| Compound | Space group | Functional | Extinction coefficient k of the film at 248 nm | Refractive index n of the film at 248 nm |
|---|---|---|---|---|
| Ca6Au | P21/m | r2SCAN, with independent particles | 0.89 | 1.51 |
| PbPrNa | Pnma | r2SCAN, with independent particles | 2.27 | 1.25 |
| Pb2Ga7 | P-31m | r2SCAN, with independent particles | 2.73 | 0.43 |
| Sn3FeMn2 | Cmmm | r2SCAN, with independent particles | 2.52 | 1.83 |
| InPdSm | P-62m | r2SCAN, with independent particles | 2.27 | 1.48 |
| Sb2AsTe | R-3m | r2SCAN+rVV10, with independent particles | 1.68 | 0.44 |
| alpha-CrSr2O4 | - | r2SCAN, with independent particles | 0.65 | 1.85 |
| HgAg2Se2 | P21/c | r2SCAN+rVV10 with the gap of HSE06, with independent particles | 2.08 | 2.35 |
| Al8Mn2Li | Cm | r2SCAN, with independent particles | 3.24 | 1.38 |
| Mn2Li2Si2O7 | Ama2 | r2SCAN+U+rVV10 with the gap of HSE06, with independent particles | 0.01 | 1.85 |
| Fe5SiO8 | P21/c | r2SCAN+U with the gap of HSE06, with independent particles | 0.60 | 2.14 |
| hexagonal InFeO3 | - | r2SCAN+U with the gap of HSE06, with independent particles | 0.79 | 2.40 |
| Ag2LiGe | Fm-3m | r2SCAN, with independent particles | 2.28 | 1.38 |
| IrRuCa2O6 | C2/m | r2SCAN, with independent particles | 0.61 | 2.52 |
| CuPdHf4 | Cmmm | r2SCAN, with independent particles | 2.08 | 2.14 |
| Ru3HfB | Pm-3m | r2SCAN, with independent particles | 3.11 | 2.05 |